{"compound": "β-copper pyrophosphate", "method": "r2SCAN", "remark": "has imaginary modes; without LO-TO splitting", "top optical phonon [cm⁻¹]": 1131}
{"compound": "rocksalt terbium antimonide", "method": "HSE06", "undoped Seebeck coefficient (300 K) [μV/K]": -4, "undoped Seebeck coefficient (600 K) [μV/K]": -8, "undoped Seebeck coefficient (900 K) [μV/K]": -12}
{"compound": "AlSiAsS", "space_group": "P3m1", "system": "at 600 K", "method": "r2SCAN+rVV10", "lattice thermal conductivity [W/(m K)]": 14, "isotopically pure lattice thermal conductivity [W/(m K)]": 14, "lattice thermal conductivity in 100 nm grains [W/(m K)]": 7.8, "lattice thermal diffusivity [mm²/s]": 8.1, "isochoric heat capacity [MJ/(m³ K)]": 1.76, "heat capacity weighted anharmonic linewidth percent of frequency": 1.3}
{"compound": "SmBi2O4I", "space_group": "P4/mmm", "system": "holes", "method": "r2SCAN+SOC", "Seebeck coefficient at 300 K (doping 1e+18 per cm³) [μV/K]": 618, "Seebeck coefficient at 300 K (doping 1e+19 per cm³) [μV/K]": 420, "Seebeck coefficient at 300 K (doping 1e+20 per cm³) [μV/K]": 222, "Seebeck coefficient at 300 K (doping 1e+21 per cm³) [μV/K]": 57}